Calculated properties

V3C2 in P4/mbm
functional: PET-MAD-S 1.6 (machine-learned potential)
elastic modulus C44: 153.7 GPa
maximum phonon frequency at Γ (simulation cell): 633.4 cm⁻¹
Poisson's ratio νH in the Hill approximation: 0.201
polycrystalline longitudinal sound velocity: 8.744 km/s
polycrystalline transverse sound velocity: 5.351 km/s
Debye temperature derived from elastic moduli: 841.1 K